Simulation summary

With r2SCAN, we obtain for intermetallic La$_2$IrZn$_2$ (C2/m, monoclinic) a unscreened plasma energy of free electrons of 3.07 eV, a least unscreened plasma energy over polarisations of 2.61 eV, a lowest plasmon of 12.35 eV, a plasmonic quality −ε1/ε2 at 633 nm of 0.42, a sunlight absorbed by an opaque piece of 41 % and a daylight through a 10 nm film of 35 %.
Calculations on CaNiAgGe$_2$ (calcium nickel silver germanide) (I-4m2, tetragonal) with r2SCAN yield a unscreened plasma energy of free electrons of 5.16 eV, a least unscreened plasma energy over polarisations of 4.77 eV, a lowest plasmon of 13.69 eV, a sunlight absorbed by an opaque piece of 44 %, a daylight through a 10 nm film of 40 % and a width of hyperbolic range of 0.00 eV.
Calculations on Hf3ZrSb2P2 (P3m1) with r2SCAN yield a unscreened plasma energy of free electrons of 2.54 eV, a least unscreened plasma energy over polarisations of 2.23 eV, a lowest plasmon of 18.70 eV, a sunlight absorbed by an opaque piece of 48 %, a daylight through a 10 nm film of 30 % and a width of hyperbolic range of 0.00 eV.
Calculations on intermetallic TiCuZnGa (Pmmm, orthorhombic) with r2SCAN yield a unscreened plasma energy of free electrons of 3.53 eV, a least unscreened plasma energy over polarisations of 3.36 eV, a lowest plasmon of 14.78 eV, a sunlight absorbed by an opaque piece of 46 %, a daylight through a 10 nm film of 36 % and a width of hyperbolic range of 0.00 eV.
With r2SCAN, we obtain for intermetallic Ag$_2$AuSn$_4$ (C2/m, monoclinic) a unscreened plasma energy of free electrons of 6.36 eV, a least unscreened plasma energy over polarisations of 5.91 eV, a lowest plasmon of 11.98 eV, a plasmonic quality −ε1/ε2 at 633 nm of 1.0, a sunlight absorbed by an opaque piece of 23 % and a daylight through a 10 nm film of 19 %.
With r2SCAN, we obtain for ordered Ba$_{0.5}$Ca$_{0.5}$Zn (P4/mmm, tetragonal) a unscreened plasma energy of free electrons of 4.53 eV, a least unscreened plasma energy over polarisations of 4.16 eV, a lowest plasmon of 9.00 eV, a plasmonic quality −ε1/ε2 at 633 nm of 0.63, a sunlight absorbed by an opaque piece of 34 % and a daylight through a 10 nm film of 43 %.
Calculations on intermetallic ScPtZn$_4$ (P6/mmm, hexagonal) with r2SCAN yield a unscreened plasma energy of free electrons of 4.98 eV, a lowest plasmon of 14.03 eV, a plasmonic quality −ε1/ε2 at 633 nm of 0.50, a sunlight absorbed by an opaque piece of 37 %, a daylight through a 10 nm film of 33 % and a width of hyperbolic range of 0.00 eV.
With r2SCAN, we obtain for intermetallic Ru$_3$Ir$_7$ (C2/m, monoclinic) a unscreened plasma energy of free electrons of 8.96 eV, a least unscreened plasma energy over polarisations of 8.63 eV, a plasmonic quality −ε1/ε2 at 633 nm of 0.56, a sunlight absorbed by an opaque piece of 21 %, a daylight through a 10 nm film of 8 % and a width of hyperbolic range of 0.00 eV.
With r2SCAN, we obtain for intermetallic Mg$_3$Pt$_4$In$_4$ (Immm, orthorhombic) a unscreened plasma energy of free electrons of 5.10 eV, a least unscreened plasma energy over polarisations of 4.52 eV, a lowest plasmon of 11.27 eV, a plasmonic quality −ε1/ε2 at 633 nm of 0.89, a sunlight absorbed by an opaque piece of 28 % and a daylight through a 10 nm film of 27 %.
With r2SCAN, we obtain for Mn5Ru3 (Pmmm) a unscreened plasma energy of free electrons of 3.75 eV, a least unscreened plasma energy over polarisations of 3.29 eV, a sunlight absorbed by an opaque piece of 40 %, a daylight through a 10 nm film of 21 %, a width of hyperbolic range of 0.00 eV and a mean interband ε2 from 800 to 2500 nm of 47.
With r2SCAN, we obtain for Y$_3$P$_2$Se (Immm, orthorhombic) a unscreened plasma energy of free electrons of 4.33 eV, a least unscreened plasma energy over polarisations of 4.20 eV, a lowest plasmon of 1.44 eV, a width of clear window above plasmon of 0.46 eV, a sunlight absorbed by an opaque piece of 59 % and a daylight through a 10 nm film of 62 %.
Calculations on intermetallic SrAgSn$_2$ (Cmcm, orthorhombic) with r2SCAN yield a unscreened plasma energy of free electrons of 4.17 eV, a least unscreened plasma energy over polarisations of 3.44 eV, a lowest plasmon of 11.54 eV, a sunlight absorbed by an opaque piece of 44 %, a daylight through a 10 nm film of 25 % and a width of hyperbolic range of 0.00 eV.
Calculations on Y$_2$Cu$_3$Si (yttrium copper silicide) (Fmmm, orthorhombic) with r2SCAN yield a unscreened plasma energy of free electrons of 3.66 eV, a least unscreened plasma energy over polarisations of 3.11 eV, a lowest plasmon of 13.57 eV, a plasmonic quality −ε1/ε2 at 633 nm of 0.88, a sunlight absorbed by an opaque piece of 35 % and a daylight through a 10 nm film of 42 %.
With r2SCAN, we obtain for intermetallic Ag$_7$Zn$_2$Al$_2$ (Imm2, orthorhombic) a unscreened plasma energy of free electrons of 6.93 eV, a least unscreened plasma energy over polarisations of 6.35 eV, a plasmonic quality −ε1/ε2 at 633 nm of 1.2, a sunlight absorbed by an opaque piece of 24 %, a daylight through a 10 nm film of 29 % and a width of hyperbolic range of 0.00 eV.
With r2SCAN, we obtain for BaPdZnSi2 (I-4m2) a unscreened plasma energy of free electrons of 4.90 eV, a least unscreened plasma energy over polarisations of 4.73 eV, a lowest plasmon of 12.54 eV, a sunlight absorbed by an opaque piece of 48 %, a daylight through a 10 nm film of 34 % and a width of hyperbolic range of 0.00 eV.
With r2SCAN, we obtain for Y$_6$PtP$_2$S$_3$ (C2/m, monoclinic) a unscreened plasma energy of free electrons of 2.69 eV, a least unscreened plasma energy over polarisations of 2.02 eV, a lowest plasmon of 16.41 eV, a plasmonic quality −ε1/ε2 at 633 nm of 0.00, a sunlight absorbed by an opaque piece of 56 % and a daylight through a 10 nm film of 65 %.
With r2SCAN, we obtain for intermetallic Sc$_2$RhIn$_8$ (P4/mmm, tetragonal) a unscreened plasma energy of free electrons of 4.60 eV, a least unscreened plasma energy over polarisations of 3.50 eV, a lowest plasmon of 12.33 eV, a plasmonic quality −ε1/ε2 at 633 nm of 0.19, a sunlight absorbed by an opaque piece of 36 % and a daylight through a 10 nm film of 17 %.
Calculations on BaAuZn11 (C2/m) with r2SCAN yield a unscreened plasma energy of free electrons of 5.32 eV, a least unscreened plasma energy over polarisations of 4.13 eV, a lowest plasmon of 11.27 eV, a plasmonic quality −ε1/ε2 at 633 nm of 0.66, a sunlight absorbed by an opaque piece of 25 % and a daylight through a 10 nm film of 15 %.
Calculations on L10 CoPd with r2SCAN yield a unscreened plasma energy of free electrons of 6.92 eV, a least unscreened plasma energy over polarisations of 6.63 eV, a plasmonic quality −ε1/ε2 at 633 nm of 0.63, a sunlight absorbed by an opaque piece of 30 %, a daylight through a 10 nm film of 21 % and a width of hyperbolic range of 0.00 eV.
Calculations on intermetallic Y$_3$Ir$_2$Zn (P4/mmm, tetragonal) with r2SCAN yield a unscreened plasma energy of free electrons of 4.85 eV, a least unscreened plasma energy over polarisations of 3.73 eV, a lowest plasmon of 12.68 eV, a plasmonic quality −ε1/ε2 at 633 nm of 0.52, a sunlight absorbed by an opaque piece of 40 % and a daylight through a 10 nm film of 40 %.
Calculations on intermetallic LaNi$_4$Al (Cmmm, orthorhombic) with r2SCAN yield a unscreened plasma energy of free electrons of 3.42 eV, a least unscreened plasma energy over polarisations of 3.04 eV, a lowest plasmon of 13.77 eV, a plasmonic quality −ε1/ε2 at 633 nm of 0.38, a sunlight absorbed by an opaque piece of 36 % and a daylight through a 10 nm film of 25 %.
Calculations on Ca$_2$ZnGe$_3$ (calcium zinc germanide) (P6$_3$/mmc, hexagonal) with r2SCAN yield a unscreened plasma energy of free electrons of 1.55 eV, a least unscreened plasma energy over polarisations of 0.98 eV, a lowest plasmon of 14.19 eV, a sunlight absorbed by an opaque piece of 52 %, a daylight through a 10 nm film of 18 % and a width of hyperbolic range of 0.00 eV.
Calculations on Rh5Sn (Cmmm) with r2SCAN yield a unscreened plasma energy of free electrons of 4.55 eV, a plasmonic quality −ε1/ε2 at 633 nm of 0.59, a sunlight absorbed by an opaque piece of 27 %, a daylight through a 10 nm film of 15 % and a mean interband ε2 from 800 to 2500 nm of 78.
Calculations on intermetallic YSc$_3$ (Imm2, orthorhombic) with r2SCAN yield a unscreened plasma energy of free electrons of 2.72 eV, a least unscreened plasma energy over polarisations of 2.40 eV, a lowest plasmon of 7.18 eV, a sunlight absorbed by an opaque piece of 45 %, a daylight through a 10 nm film of 24 % and a width of hyperbolic range of 0.00 eV.
With r2SCAN, we obtain for SrLaZn4 (Imm2) a unscreened plasma energy of free electrons of 3.36 eV, a least unscreened plasma energy over polarisations of 3.01 eV, a lowest plasmon of 11.80 eV, a plasmonic quality −ε1/ε2 at 633 nm of 0.57, a sunlight absorbed by an opaque piece of 35 % and a daylight through a 10 nm film of 29 %.
With r2SCAN, we obtain for intermetallic YAgInSn (Pmmm, orthorhombic) a unscreened plasma energy of free electrons of 5.59 eV, a least unscreened plasma energy over polarisations of 5.25 eV, a lowest plasmon of 12.59 eV, a plasmonic quality −ε1/ε2 at 633 nm of 0.53, a sunlight absorbed by an opaque piece of 34 % and a daylight through a 10 nm film of 21 %.
With r2SCAN, we obtain for La2TiPt4Si3 (P-4m2) a unscreened plasma energy of free electrons of 3.28 eV, a least unscreened plasma energy over polarisations of 1.89 eV, a lowest plasmon of 15.25 eV, a sunlight absorbed by an opaque piece of 48 %, a daylight through a 10 nm film of 34 % and a width of hyperbolic range of 0.00 eV.
Calculations on intermetallic ZrTi$_2$Nb (Pmma, orthorhombic) with r2SCAN yield a unscreened plasma energy of free electrons of 3.44 eV, a least unscreened plasma energy over polarisations of 2.60 eV, a lowest plasmon of 9.66 eV, a plasmonic quality −ε1/ε2 at 633 nm of 0.25, a sunlight absorbed by an opaque piece of 36 % and a daylight through a 10 nm film of 20 %.
With r2SCAN, we obtain for intermetallic Mg$_6$Ga$_{12}$Sn (R-3, rhombohedral) a unscreened plasma energy of free electrons of 5.02 eV, a least unscreened plasma energy over polarisations of 4.84 eV, a lowest plasmon of 13.34 eV, a plasmonic quality −ε1/ε2 at 633 nm of 0.97, a sunlight absorbed by an opaque piece of 20 % and a daylight through a 10 nm film of 12 %.
Calculations on intermetallic BaMg$_8$Al$_4$ (I4/mmm, tetragonal) with r2SCAN yield a unscreened plasma energy of free electrons of 4.86 eV, a least unscreened plasma energy over polarisations of 3.95 eV, a lowest plasmon of 11.55 eV, a plasmonic quality −ε1/ε2 at 633 nm of 0.95, a sunlight absorbed by an opaque piece of 23 % and a daylight through a 10 nm film of 17 %.
Calculations on Mg2Co3Si (P63/mmc) with r2SCAN yield a unscreened plasma energy of free electrons of 2.41 eV, a least unscreened plasma energy over polarisations of 2.34 eV, a lowest plasmon of 17.32 eV, a plasmonic quality −ε1/ε2 at 633 nm of 0.26, a sunlight absorbed by an opaque piece of 40 % and a daylight through a 10 nm film of 23 %.
Calculations on intermetallic Hf$_4$CuAg (P4/mmm, tetragonal) with r2SCAN yield a unscreened plasma energy of free electrons of 3.15 eV, a least unscreened plasma energy over polarisations of 2.43 eV, a lowest plasmon of 13.64 eV, a sunlight absorbed by an opaque piece of 44 %, a daylight through a 10 nm film of 22 % and a width of hyperbolic range of 0.00 eV.